| Compound | Space group | System | Functional | Calculated smallest direct gap [eV] |
|---|---|---|---|---|
| Ta2ScLuO8 | #3 | -1.5% biaxial strain parallel to (001) | DFT (PBEsol) | 4.193 |
| SnCdO2 | #99 | - | HSE06@PBE | 1.438 |